[r2SCAN+rVV10] parallel-oriented WSe2 bilayer during a lateral shift of its top layer from AbA BcB to AbA CaC stacking, stacking sequence read from the bottom up, capital letters denote anions (remark: not checked against measurements): shear DW energy (FK model) = 0.904 eV/nm, Frenkel-Kontorova tensile soliton energy = 1.426 eV/nm, Frenkel–Kontorova soliton width for a tensile wall = 7.03 nm